Computed values

r²SCAN+rVV10 predicts that a (10-10)-oriented surface of Zr3Ti2CuBi3 in P63/mcm, no. 193 has a work function of 4.2 eV.